DFT results

Crystal  Space group  Case  Theory  Remark  Result
Mo3As  No. 223  lattice fixed to that of Nb3As  HISS  doubtful  average DOS within approximately ±0.2 eV of the Fermi level 0.488 states/eV per atom
Hf4CN3  No. 38  -  HSE06  -  average DOS within approximately ±0.2 eV of the Fermi level 0.534 states/eV per atom
CaPtAl3  I4mm  -  PBEsol  -  average DOS within approximately ±0.2 eV of the Fermi level 0.428 states/eV per atom; Hill-averaged shear modulus G_H 33.26 GPa; Young's modulus E in the Hill approximation 88.18 GPa; C11 116.6 GPa; C12 50.06 GPa; C13 75.84 GPa
CoNi2Al3  No. 123  -  r²SCAN  -  average DOS within approximately ±0.2 eV of the Fermi level 0.441 states/eV per atom; Hill-averaged shear modulus G_H 97.34 GPa; Young's modulus E in the Hill approximation 248.1 GPa; C11 280.1 GPa; C12 122.7 GPa; C13 153.4 GPa
Sc3Pb  No. 221  -  r2SCAN+SOC  -  average DOS within approximately ±0.2 eV of the Fermi level 2.164 states/eV per atom
ZrRhPtPd  No. 47  -  HSE06  -  average DOS within approximately ±0.2 eV of the Fermi level 0.572 states/eV per atom; avg. Fermi velocity v_F 4.265 10⁵ m/s; Hill-averaged shear modulus G_H 104.1 GPa; Young's modulus E in the Hill approximation 269.8 GPa; Hill-averaged Poisson ratio 0.296; longitudinal wave speed c_L in a polycrystal 5.226 km/s
La2PtAl3  No. 166  -  r2SCAN+SOC  -  average DOS within approximately ±0.2 eV of the Fermi level 0.502 states/eV per atom
Zr2MoRu  No. 225  -  LDA  -  average DOS within approximately ±0.2 eV of the Fermi level 1.031 states/eV per atom; avg. Fermi velocity v_F 4.656 10⁵ m/s
Mo5W  No. 123  -  GAM  doubtful  average DOS within approximately ±0.2 eV of the Fermi level 0.545 states/eV per atom
TiNbCr4  F-43m  -  TPSS  -  average DOS within approximately ±0.2 eV of the Fermi level 0.669 states/eV per atom
Al5N2P2Sb  No. 160  lattice fixed to that of Ga5N2P2Sb  HSE06  doubtful  average DOS within approximately ±0.2 eV of the Fermi level 0.102 states/eV per atom
ZrCoNiZn  No. 216  -  HSE06  -  average DOS within approximately ±0.2 eV of the Fermi level 0.658 states/eV per atom; avg. Fermi velocity v_F 4.017 10⁵ m/s